formula; space group; theory; remark; bulk over shear modulus; longitudinal sound speed [km/s]; transverse sound speed [km/s]; mean sound speed [km/s]; Debye temperature [K]; minimum lattice thermal conductivity [W/(m K)]
CdIn4Sb4Se; R3m; r2SCAN+rVV10; -; 2.23; 3.63; 1.92; 2.15; 198; 0.40
monoclinic AuAgS4; P2/c; r2SCAN; -; 2.24; 3.45; 1.82; 2.04; 220; 0.52
triclinic C30H18O6; P-1; r2SCAN+rVV10; -; 2.39; 3.50; 1.81; 2.03; 284; 0.87
orthorhombic InNb3C; Cmcm; r2SCAN; metallic, and in good metals electrons carry most of the heat; 2.90; 5.38; 2.61; 2.94; 344; 0.92